Computed values

[ωB97M-V//ωB97X-D3(BJ)] gas-phase dissociation InEt2Cl⁻ → InEt2⁻ + Cl (remark: not checked against measurements): dissociation energy at 0 K = 3.97 eV
[ωB97M-V//ωB97X-D3(BJ)] OsO2F2⁺ formation from gaseous OsO3F2⁺ by neutral loss of O (remark: not checked against measurements; the double hybrid and the other functionals disagree): dissociation energy at 0 K = 1.44 eV
[ωB97M-V//ωB97X-D3(BJ)] SiFBr2I⁻(g) → SiFBr2(g) + I⁻(g) (remark: not checked against measurements): dissociation energy at 0 K = 1.48 eV
[ωB97M-V//ωB97X-D3(BJ)] WO2Br2⁻(g) → WOBr2(g) + O⁻(g) (remark: not checked against measurements; a ground state's spin is unsure): dissociation energy at 0 K = 7.78 eV